Simulation summary

crystal, symmetry, theory, ΔEf [eV/atom]
ZrScC, R-3m, r2SCAN meta-GGA, -0.65
Be4ZnO5, Cmc21, HSEsol, -2.63